First-principles data

We ran r2SCAN+rVV10 on r2SCAN geometries on (111) cleavage through a layer of substitutional Mo on Ir sites in iridium (Ir) [Fm-3m] (1 Mo per 4 primitive in-plane unit cells (planar density 3.91 × 10¹⁴ cm⁻²), electrically neutral cell, fracture plane between layers initially 2.22 Å apart) (remark: not checked against measurements) and found that its relaxed cleavage energy (sum over both faces) is 6.10 J/m^2.

When the band of the O-H stretch of hydrogen-bonded OH bonded to Si (one mode per cell) at the reacting site before the step O-Ru(EtCp)* + N2H4 → O-Ru(NHNH2)* + EtCpH (earlier: Ru(EtCp)(dmpd) binds at O-H and loses dmpd as Hdmpd; dmpd = 2,4-dimethylpentadienyl) on hydroxylated α-cristobalite SiO2(101) (single silanols, 4.9 OH/nm²) (in-plane cell area of 1.6 nm²) is calculated with DFT-PBEsol (remark: not checked against measurements; another conformer than in r2SCAN+rVV10; rough, from few k-points), the absolute IR intensity A per cell (E ∥ surface, both directions summed) is 1500 km/mol.

When the band of the Al-Cl stretch of Cl bonded to Al (mixed with the Zn-O stretch of O bonded to Al and two Zn; one mode per cell) at the reacting site after the step O-H* + O-AlCl2* → (O)2AlCl* + HCl (earlier: AlCl3 monomer binds at O-H and loses Cl as HCl) on amorphous InGaZnO4 surface carrying 6.9 × 10¹⁴ OH/cm² (in-plane cell area of 1.2 nm²) is calculated with r2SCAN+rVV10 (remark: one small patch, and a learned potential made the glass; other bonds also changed, which the equation doesn't show; the product may have lower forms; less sure, as it couples to atoms that were held), the assigned motion's contribution to the vibrational band is 42 %.

We ran r2SCAN+rVV10 on the band of the wag of NH2 bonded to two Hf (mixed with the twist of NH2 bonded to two Hf; 3 modes per cell) at the reacting site before the step N-H* + HfCl4 → N-HfCl3* + HCl on aminated monoclinic HfO2(001) with surface densities of 3.8 bridging NH2/nm² and 3.8 bridging OH/nm² (in-plane cell area of 1.1 nm²) (remark: such values missed their lab check in r2SCAN+rVV10) and found that its min. harmonic freq. in the band is 724 cm^-1 and its upper end of the band's harmonic frequency range is 733 cm^-1.

When a Si dangling bond (backed by two Si and one Ge, a centre of the Pb family) near the interface of SiO2 on Si0.5Ge0.5(001) coherently strained to Si (0.9 Å into the Si0.5Ge0.5 from interface 1, total charge -1, reaction: Si-H + H in a bond of the channel → bare Si + H2) is calculated with HISS + transition-state theory with a kT/h prefactor (remark: one path at one site in one model; the bonds that change differ from those named; the same calculation in HSE06 missed its lab check), the common logarithm of the forward rate coefficient in s⁻¹, with zero-point correction, at 125 °C is 0.2 and the common logarithm of the forward rate coefficient in s⁻¹, with zero-point correction, at 400 °C is 5.6.

When an O atom (bonded to 2 In, 1 Ga and 1 Zn; 3.03 Å from the defect) at an O vacancy holding two H (charge +2; as one H on metal and a hydroxyl; the missing O was bonded to 4 In; nearest metals In at 2.1 Å, In at 2.3 Å, In at 2.5 Å, In at 2.6 Å and Ga at 3.3 Å) in amorphous multicomponent oxide with In, Ga and Zn cations in a mole ratio of 4:1:1 is calculated with DFT (r2SCAN) (remark: such values missed their lab check; a learned potential made the glass; the sign means little, as η is near 1), the ¹⁷O quadrupole coupling constant (C_Q) is -3.46 MHz and the η (EFG) is 0.94.

When a shorted capacitor of wurtzite Al0.67Sc0.33N (0001) between Ta-ended TaN(111) electrodes (8 cation planes thick, ordered alloy with zigzag chains of the rarer cation, rock-salt TaN strained to fit the film, abrupt single-domain model, polarized from bottom to top, with one N moved from the film's outermost layer into the electrode at the top interface, one per 55 Å², neutral cell) is calculated with PBEsol on r2SCAN+rVV10 geometries (remark: not checked against measurements; the electrode is strained by up to 5.4%; an electrode reconstructed; the defect may be spread over several sites), the energy to remove that N from the film and insert it into the electrode is 1.63 eV.

When an O atom (neighbours Ga at 1.83 Å (which has 4 O), In at 2.12 Å (5 O), In at 2.17 Å (5 O); 2.51 Å from the defect) at an O vacancy holding one H (charge +1; as H on metal; the missing O was bonded to 2 In and 1 Ga; nearest metals Ga at 1.7 Å, In at 2.1 Å, In at 2.3 Å, Ga at 3.4 Å and Ga at 3.5 Å) in amorphous In-Ga mixed oxide with a molar In-to-Ga ratio of 1:2 is calculated with LAK ΔSCF on r2SCAN geometries (remark: not checked against measurements; a learned potential made the glass; without the cell's charged background, about 0.2 eV higher per unit of positive charge), the O 1s core-level shift (CLS) from the mean O binding energy in the pristine film is -0.01 eV.

When the band of the twist of SiH2 bonded to Cl and Ge (one mode per cell) at the reacting site after the step SiH3Cl(g) → SiH2Cl* + H* (at the two atoms of one dimer (bare Si and bare Ge)) on clean Si(001)-2×1 (2.4 nm² cell) is calculated with DFT-PBEsol (remark: the product may have lower forms), the ω_harm is 639 cm^-1.

We ran HSE06 on r2SCAN geometries on a Zn atom (bonded to 5 O; to 4 O without the defect; 3.74 Å from the defect) at an O vacancy holding one H (charge +1; as H on metal; the missing O was bonded to 1 Ga and 3 Zn; nearest metals Ga at 1.7 Å, Zn at 2.0 Å, Zn at 2.1 Å, Zn at 2.6 Å and Zn at 3.4 Å) in amorphous In-Ga-Zn oxide (In:Ga:Zn = 1:3:6) (remark: such values missed their lab check; a learned potential made the glass) and found that its nuclear quadrupole coupling constant C_Q of ⁶⁷Zn is 14.6 MHz.

We ran DFT (r2SCAN) on a (001) slab of barium titanate (BaTiO3) [P4mm] (tetragonal perovskite structure, 16.5 Å slab, relaxed in the 1×1 cell, cut between atomic planes 1.97 Å apart, with O outermost on one side and Ba on the other, on the side cut with Ba outermost, for the outermost O atom) (remark: in r2SCAN the structure is unstable, or nearly so, even before it's strained; may depend on the slab's thickness) and found that its atomic displacement along the outward surface normal from the bulk-truncated position is -0.02 Å, its displacement parallel to the surface from the ideal bulk site is 0.00 Å, its Bader charge is -1.34 e and its closest O-Ti contact is 1.866 Å.

We ran hybrid DFT (HSE06) on the point defect Fe_Ga in gallium arsenide (GaAs) (remark: unreliable, as a larger cell changes the relaxation energy greatly; this method missed its lab check on levels) and found that its relaxation energy E_rel (electron capture, initial charge 0) is 0.10 eV.

When the reaction Al(N(CH3)2)3Cl* → Al(N(CH3)2)2Cl* + N(CH3)2* on Al/Cu-terminated η2-CuAl(001) (axes b < c < a) is calculated with harmonic transition-state theory on r2SCAN+rVV10//rev-vdW-DF2 (remark: the same calculation in rev-vdW-DF2 missed its lab check on barriers; DFT didn't follow the whole path), the base-10 logarithm of the forward reaction rate constant in s⁻¹ at 200 °C is 3.4, the base-10 logarithm of the forward reaction rate constant in s⁻¹ at 300 °C is 5.2, the base-10 logarithm of the forward reaction rate constant in s⁻¹ at 400 °C is 6.4 and the log10 of the reverse rate constant in s⁻¹ at 300 °C, per site at unit coverages is 4.4.

We ran PBEsol on HSE06 geometries on Cl on O's site next to interstitial F in monoclinic ZrO2 [P21/c] (charge -1, spin 1/2, on the O site with 3 Zr at a mean 2.09 Å, about C1 symmetry, nucleus: Cl with 4 Zr at 2.48 to 2.85 Å, 5 O at 2.54 to 2.82 Å and 1 F at 2.55 Å, part of the defect, 2.48 Å from the atom with the most spin) (remark: the isotropic part lacks core polarization; in a test radical the isotropic part was over 25% off the all-electron value) and found that its Fermi contact term for ³⁵Cl is -2.75 MHz and its axial part b of the chlorine-35 hyperfine interaction (where A∥ = a + 2b) is -0.41 MHz.

When Co_i migration in trinickel silicide (Ni3Si) [Pm-3m] is calculated with optB86b-vdW on r2SCAN geometries, the magnetic moment of the cobalt atom in the minimum-energy configuration is 0.45 Bohr magnetons.

We ran DFT (r2SCAN) on an O atom (bonded to 4 In; 3.45 Å from the defect) at an O vacancy with one H 3.1 Å away (charge -1; as H on metal; the missing O was bonded to 3 In; the metals nearest to the vacant site are In at 1.5 Å, In at 2.1 Å, In at 2.4 Å, Zn at 2.4 Å and In at 3.6 Å) in amorphous In-Zn mixed oxide with a molar In-to-Zn ratio of 2:1 (remark: not checked against measurements; a learned potential made the glass; it may ionize in a larger cell; metals trap two of the electrons, and in HSE06 such forms are almost never as stable as charge +1; includes a lasting rearrangement of the glass; without the cell's charged background, about 0.2 eV higher per unit of positive charge; with the core hole its sign may differ) and found that its O 1s binding energy shift without final-state effects, relative to the O average in the defect-free film is 0.24 eV and its initial-state chemical shift of the O 1s XPS binding energy from the same atom's defect-free value is 0.18 eV.

When the reaction CHOH* → COH* + H* on Al-terminated Ni2Al3(10-11) is calculated with harmonic transition-state theory on r2SCAN+rVV10//rev-vdW-DF2 (remark: the same calculation in rev-vdW-DF2 missed its lab check on barriers), the base-10 logarithm of the forward reaction rate constant in s⁻¹ at 200 °C is -1.8, the base-10 logarithm of the forward reaction rate constant in s⁻¹ at 300 °C is 1.0, the base-10 logarithm of the forward reaction rate constant in s⁻¹ at 400 °C is 2.9 and the log10 of the reverse rate constant in s⁻¹ at 300 °C, per site at unit coverages is -1.4.

We ran r2SCAN on r2SCAN+rVV10 geometries on a surface Al atom (bonded to 4 O; 3.0 Å below the adsorbate-free surface's top heavy atom) beside reacted Mo(NtBu)2(NMe2)2 (turned into C12H31MoN4 (with H from the slab, on O)) on non-crystalline Al2O3 carrying 7.2 OH per nm² of surface (adsorbed at a surface density of 0.45 × 10¹⁴ per cm²) (remark: one small patch, and a learned potential made the glass; the surface is metastable, as it has a lower form; other products may be lower) and found that its Q_Bader of Al (ground state) is 2.48 e and its q_Bader(Al) with the core hole (hole charge included) is 2.93 e.

We ran transition-state theory on r2SCAN+rVV10 with PBEsol's prefactor on a single Ni adatom at a close-packed step of Rh(100) (remark: this method missed its lab check on barriers; the program warned about an electronic state; the slab's magnetism may be an artefact) and found that its hop frequency per pathway on the terrace at 25 °C is 0.0082 s⁻¹, its hop frequency per pathway on the terrace at 100 °C is 7.1 s⁻¹, its hop frequency per pathway on the terrace at 250 °C is 16000 s⁻¹ and its hop frequency per pathway on the terrace at 400 °C is 1.1e+06 s⁻¹.

We ran DD-r2SCAN on Cl on C's site next to P on C's site in 4H-SiC [P63mc] (in its lowest form at each charge) (remark: not checked against measurements) and found that its lowest eigenvalue of the elastic dipole tensor in charge state 0 (positive for lattice expansion) is 34.6 eV, its intermediate eigenvalue of the elastic dipole tensor in charge state 0 (positive for lattice expansion) is 35.6 eV and its maximum eigenvalue of the elastic dipole tensor P_ij for q = 0 (positive = expansive) is 44.3 eV.

When a Ga atom (bonded to 4 O and 1 H; to 4 O without the defect; 1.81 Å from the defect) at interstitial H (charge -1; as H on metal; nearest metals Zn at 1.7 Å, Ga at 1.8 Å, In at 2.6 Å, Ga at 3.0 Å and Zn at 3.0 Å) in amorphous In-Ga-Zn oxide (In:Ga:Zn = 2:1:3) is calculated with HSE06 on r2SCAN geometries (remark: such values missed their lab check; a learned potential made the glass; usually not the lowest form at this charge; the sign means little, as η is near 1), the ⁷¹Ga quadrupolar coupling constant C_Q is 10.4 MHz.

When the point defect Mn_Sn in tetragonal rutile tin dioxide (spin magnetic moments of 3 and 4 μB in charge states 0 and -1, respectively) is calculated with DD-r2SCAN (remark: such barriers missed their lab check, and real ones can be far lower), the ΔE_b for e⁻ capture (Marcus), initial charge state 0 is 0.01 eV, the classical barrier for hole capture at charge state -1 (configuration-coordinate diagram) is 0.76 eV and the Marcus-theory energy barrier to hole capture, initial charge -1 is 0.50 eV.

When CH3CH(CH2)CH3/θ-CuAl2(101) (Al/Cu-terminated) (in-plane cell area 1.41 nm²) is calculated with optB88-vdW//rev-vdW-DF2 (remark: not checked against measurements; at best metastable in rev-vdW-DF2; may be far too high, as forms that rebuild the surface were set aside), the E_form per adsorbate (mean, 7.1 nm⁻², reference states CH4(g), H2(g)) is 3.98 eV.

When the reaction HCl* → Cl* + H* on Ni-terminated δ-Ni2Si(100) (axes b < a < c) precovered with 3.8 SiCl per nm² (in-plane cell area 1.05 nm²) is calculated with rev-vdW-DF2, the Cl-H bond length in the transition state (breaking bond) is 1.47 Å, the TS imaginary mode frequency with a frozen slab (absolute value) is 72 cm^-1, the net Bader charge of the adsorbate at the transition state is -0.13 e and the ΔZPE‡ (forward) is -0.09 eV.

When a surface N atom (bonded to 3 Al, and to Ti of the adsorbate; 0.1 Å above the adsorbate-free surface's top heavy atom) beside the adsorbed product of the step TiCl4 → TiCl3* + Cl* on clean AlN(10-10) surface (adsorbed at a surface density of 1.08 × 10¹⁴ per cm²) is calculated with r2SCAN ΔSCF on r2SCAN+rVV10 geometries (remark: its lab check passed, but had no case like this; the product may have lower forms), the binding energy E_b of the nitrogen 1s level with respect to the vacuum level of the surface without adsorbates (calibrated to one measured line) is 401.45 eV, the ΔE_B(N 1s) relative to the substrate line is 0.34 eV, the initial-state N 1s chemical shift referenced to the substrate signal is 0.60 eV and the final-state contribution to the N 1s core-level shift relative to the substrate peak is -0.26 eV.

When gaseous [IrCl(PF3)2]2 is calculated with PBE0-D3(BJ), the electric dipole moment is 0.36 D.

We ran DFT-PBEsol on polar orthorhombic (Pca21) HfO2 with Y on 6.25% of the cation sites and P on 6.25% of the cation sites (stress-free, one quasi-random Hf28Y2P2O64 cell, single domain, axis 1 the long one and 3 along the polarization as counted from fluorite) (remark: not checked against measurements) and found that its e33 piezoelectric coefficient is -1.79 C/m², its e31 piezoelectric coefficient is -0.98 C/m², its e32 piezoelectric coefficient is -1.84 C/m², its e15 piezoelectric coefficient is 0.06 C/m² and its e24 piezoelectric coefficient is 0.32 C/m².

When gaseous HfF3Cl (name: chlorotrifluorohafnium) is calculated with G0W0@ωB97X-D3(BJ)//ωB97X-D3(BJ) (remark: not checked against measurements), the ionization energy of occupied level 1, counted from the highest, degenerate levels grouped is 12.8 eV, the ionization energy of occupied level 2, counted from the highest, degenerate levels grouped is 13.8 eV, the ionization energy of occupied level 3, counted from the highest, degenerate levels grouped is 15.4 eV, the ionization energy of occupied level 4, counted from the highest, degenerate levels grouped is 16.0 eV, the ionization energy of occupied level 5, counted from the highest, degenerate levels grouped is 16.6 eV and the ionization energy of occupied level 6, counted from the highest, degenerate levels grouped is 25.2 eV.

When a Ge dangling bond (backed by three O) with P in place of the Ge (charge 0; 5.1 Å into the amorphous GeO2 from the interface; nearest its centre are P at 0.0 Å, O at 1.6 Å and O at 1.6 Å) in a stack of nitrided GeO2 on Ge(001) is calculated with PBEsol on HSE06 geometries (remark: atoms' shifts narrowly missed their lab check; one small model of the interface), the defect-induced initial-state O 1s binding-energy shift for one atom 3.3 Å from the defect center (higher-valued of 2 site types at that distance) is 0.03 eV, the defect-induced O 1s core-level binding-energy shift without final-state effects, for an individual atom 3.6 Å from the defect centre is 0.02 eV, the defect-induced O 1s core-level binding-energy shift without final-state effects, for an individual atom 3.7 Å from the defect centre is 0.04 eV, the defect-induced O 1s core-level binding-energy shift without final-state effects, for an individual atom 3.8 Å from the defect centre is -0.04 eV, the defect-induced O 1s core-level binding-energy shift without final-state effects, for an individual atom 3.9 Å from the defect centre is 0.04 eV and the defect-induced Ge 2p core-level binding-energy shift without final-state effects, for an individual atom 4.0 Å from the defect centre is -0.03 eV.

We ran HSE06 on r2SCAN geometries on an O atom (bonded to 1 Ga and 3 Zn; 2.70 Å from the defect) at an O vacancy holding one H (charge +1; as H on metal; the missing O was bonded to 2 Ga and 1 Zn; nearest metals Ga at 2.1 Å, Zn at 2.3 Å, Ga at 2.4 Å, Ga at 3.0 Å and Zn at 3.2 Å) in amorphous Ga-Zn mixed oxide with a molar Ga-to-Zn ratio of 1:2 (remark: such values missed their lab check; a learned potential made the glass; includes a lasting rearrangement of the glass; the sign means little, as η is near 1) and found that its ¹⁷O quadrupole coupling constant (C_Q) is -1.62 MHz.

We ran DD-r2SCAN on the point defect Os_Mg in magnesium oxide (MgO) (spin magnetic moments of 0 and 1 μB in charge states 0 and -1, respectively) and found that its charge-state transition level (0/−) referenced to the VBM is 7.59 eV and its charge-state transition level (0/−) under the CBM is 1.03 eV.

When cation-codoped polar orthorhombic Hf0.5Zr0.5O2 containing Ba (6.25% of cation sites) and Nb (12.5% of cation sites) (zero stress, one Hf13Zr13Nb4Ba2O64 SQS supercell, best unconstrained minimum-energy path found for switching 32 f.u.) is calculated with HSE06 on r2SCAN+rVV10 geometries (remark: the saddle is unconfirmed), the computed band-gap energy (at the transition state) is 4.34 eV.